DFT results

Compound & System & Theory & Remark & Hafnium-177 hyperfine interaction tensor eigenvalue closest to zero [MHz] & ¹⁷⁷Hf A-tensor eigenvalue of intermediate magnitude [MHz] & Largest-magnitude principal value of the ¹⁷⁷Hf hyperfine tensor [MHz] \\
\hline
monoclinic hafnium oxide & scandium replacing hafnium complexed with an oxygen vacancy (ScHf–VO), charge +2, spin 1/2, on the O site with 3 Hf at a mean 2.08 Å, about C1 symmetry, nucleus: Hf with 6 O at 2.02 to 2.22 Å, 3.61 Å from the atom with the most spin & HSE06 & the isotropic part lacks core polarization & -2.50 & -3.13 & -3.19 \\